Computed values

When a (110) slab of Lu5W2N5 (space group I4/mmm) is calculated with r2SCAN meta-GGA, the surface energy is 1.67 J/m2.

When the (312) surface of MnSbS2Br (space group C2/m) is calculated with r2SCAN+rVV10, the surface energy is 0.43 J/m2.

We ran DFT (PBEsol) on a (10-2) slab of Mg3Sc4O9 (space group C2/m) and found that its surface energy is 1.41 J/m2.

We ran r2SCAN+rVV10 on the (001) surface of Se5S (space group P1) and found that its surface energy is 0.18 J/m2.

We ran r2SCAN+U+rVV10 on a (010) slab of CuCrO4 (space group P-1) and found that its surface energy is 0.46 J/m2.

When a (100) slab of FeSbO4 (space group I41md) is calculated with r2SCAN meta-GGA, the surface energy is 1.10 J/m2.

We ran r2SCAN meta-GGA on a (105) slab of Li2Ga2SiTe2S4 (space group I-42d) (remark: may be polar) and found that its surface energy is 0.46 J/m2.

We ran r2SCAN meta-GGA on a (0001) slab of Ta4PtZn2 (space group P6/mmm) and found that its surface energy is 2.41 J/m2.

When a (110) slab of FeSi-type PtGa is calculated with r2SCAN meta-GGA, the surface energy is 1.31 J/m2.

When a (310) slab of Ca3Cu4Zn4 (space group I-43m) is calculated with r2SCAN meta-GGA, the surface energy is 1.07 J/m2.

When the (10-1) surface of Y5TaWO12 (space group C2) is calculated with r2SCAN meta-GGA, the surface energy is 1.44 J/m2.

When a (0001) slab of Tl3Sc5O12 (space group R-3) is calculated with r2SCAN meta-GGA, the surface energy is 0.78 J/m2.

We ran r2SCAN+rVV10 on a (10-15) slab of Ca2Sc2O5 (space group P-3m1) (remark: may be polar) and found that its surface energy is 1.37 J/m2.

When the (107) surface of MgInSnAs3 (space group Imm2) is calculated with r2SCAN+rVV10 (remark: may be polar), the surface energy is 0.83 J/m2.

We ran r2SCAN meta-GGA on a (112) slab of Li2Ga2TiGeO8 (space group P2221) and found that its surface energy is 1.39 J/m2.

When a (101) slab of chalcopyrite AgInTe2 is calculated with r2SCAN+rVV10, the surface energy is 0.41 J/m2.